With DFT (PBE), we obtain for Ta6CN2 (P312) (+1.6% biaxial strain in the (10-10) plane) a density of states within about 0.2 eV of the Fermi level of 0.313 states/eV per atom, an energy relative to the unstrained cell of 11.27 meV/atom and a mean in-plane stress, positive in tension of 7.955 GPa.